RbCuS (space group P6$_{3}$/mmc); PBE; magnetic moment: 0.00 μB/atom
metacinnabar (HgS); r2SCAN+rVV10; magnetic moment: 0.00 μB/atom
SrLaCrTcO$_{6}$ (space group R3); r²SCAN; cell volume per atom: 12.0 Å3/atom
Cs$_{3}$MnO$_{2}$(SeO$_{3}$) (space group P$\bar{1}$); PBE+U; formation energy from the elements: -1.66 eV per atom
Zn$_{2}$BeMnTe$_{4}$ (space group I$\bar{4}$2m); HSE06; redshift of the HSE06 gap E$_{g}$ upon FM alignment of the moments: 0.50 eV; HSE06 energy gap of the FM spin configuration: 1.96 eV
Li5Mn2SbP2 (space group I4/mmm); r2SCAN+rVV10; formation energy from the elements: -0.71 eV per atom
SrPdSn$_{3}$ (space group I4mm); r²SCAN; formation energy from the elements: -0.59 eV per atom
Fe$_{3}$TiO$_{6}$ (space group P1), transition: Curie; r2SCAN+U fit to orders, Monte Carlo; Curie temperature from energy mapping: 466 K
Hf$_{2}$Co$_{3}$Si (space group P6$_{3}$/mmc), temperature: 1600; PET-MAD; thermal expansion anisotropy (α$_{max}$ − α$_{min}$ along the cell axes) from 300 K to 1600 K in MD with a universal potential: 4.4 ×10⁻⁶ K⁻¹
CsNaMoO$_{4}$ (space group Pna2$_{1}$); r2SCANh; computed min. direct gap: 5.99 eV; density: 3.53 g cm⁻³; energy relative to the most stable decomposition products: 22 meV atom⁻¹
AgAl5S8 (space group F-43m); PBEsol; cell volume per atom: 18.2 Å3/atom
HgAu$_{2}$Se$_{2}$ (space group C2/c); r2SCAN+rVV10; cell volume per atom: 25.8 Å3/atom
RbVCl$_{3}$ (space group P6$_{3}$/mmc); r2SCAN+U; magnetic moment: 0.00 μB/atom
CsAgCl2 (space group Amm2); r2SCAN+rVV10; computed min. direct gap: 3.50 eV
VCr$_{3}$ (space group Fm$\bar{3}$m), (111) surface; r²SCAN; surface formation energy: 2.90 J m-2
Lu$_{3}$TaO$_{7}$ (space group C222$_{1}$); r2SCANh; cell volume per atom: 12.7 Å3/atom